Q: What does PBEsol+DMFT give for MoMnGaC (P-3m1)?
A: The largest long-lived d-shell local moment in the paramagnetic state is 1.603 μ_B and the max. instantaneous d moment is 2.409 μ_B.

Task: estimate the PBEsol result for MgCd3Zn2Te5S (Cm).
Answer: electron band mass 0.09 m_0

Task: estimate the r²SCAN+rVV10 result for a Ni dopant on a Si site in CrB-type ZrSi (substitution level 1/12).
Answer: substitutional energy 0.76 eV

Q: What does LDA (VWN) give for a two-dimensional (2D) nanosheet of Te2Se (P63mc) (layer number N = 1)?
A: The harmonic mean of the directional hole effective masses is 0.701 m_0.

Q: What does HSE06 give for a Zr dopant on a La site (site 1 of 2) in Sn4La3Ca3 (Amm2) (substitution level 1/9)?
A: The density of states N(E) averaged over approximately EF ± 0.4 eV is 0.438 states/eV per atom.

Q: What does PBEsol give for the (100) facet of RuMnScSi2 (I-4m2) (3.9 Å slab)?
A: The density of states N(E) averaged over approximately EF ± 0.2 eV is 0.766 states/eV per atom, the spin polarization near EF is -26.47 % and the maximum site-projected spin moment is 3.073 μ_B.

Q: What does r²SCAN+rVV10 give for a neutral C interstitial in La2CN3Cl (Cmmm) (28-atom cell, from the pure elements)?
A: The energy of formation is 2.32 eV.

Q: What does HISS give for Ge substituting for Si in LaRu2Si2N (I4/mmm) (10% Ge)?
A: The density of states N(E) averaged over approximately EF ± 0.4 eV is 0.151 states/eV per atom.

Task: estimate the HSE06 result for the (10-10) facet of PbHgEu (P63mc) (4.3 Å slab).
Answer: magnetic moment 2.43 μB/atom

Q: What does BEEF-vdW give for Al6GaInSb8 (Cm)?
A: The ΔEf is -0.13 eV atom⁻¹.

Task: estimate the r2SCAN result for Re2Ta9Si16 (C2) (dopant pair: middle).
Answer: cell parameter a 14.18 angstrom, cell length b 8.274 angstrom, c-axis lattice parameter 8.250 angstrom and d_min(Re–Re) 2.869 angstrom

Task: estimate the PBEsol result for the (100) surface of Mg2AgAlS4 (I-42m) (14.2 Å film).
Answer: surface energy γ 0.89 J m-2

Q: What does PBEsol give for Ga2Pt2FeMnTi2 (P-4m2)?
A: The density of states N(E) averaged over approximately EF ± 0.4 eV is 0.437 states/eV per atom, the spin polarization near EF is 18.89 % and the maximum site-projected spin moment is 1.362 μ_B.

Q: What does AM05 give for Sn2Ba2S3O3 (Fmmm)?
A: The mean atomic volume is 20.0 Å³/atom.

Task: estimate the PET-OMat-S (machine-learned potential) result for the (010) facet of Al2InSb3 (Imm2) (20.0 Å slab).
Answer: surface energy γ 0.52 J m-2

Task: estimate the rVV10 result for a neutral missing Nb atom (site 4 of 4) in WNb4Se10 (Cm) (supercell size: 45 atoms, reference: pure elements) (remark: doubtful: it relaxed to a cell whose proportions differ from the given one's by over 8%).
Answer: energy of formation 4.07 eV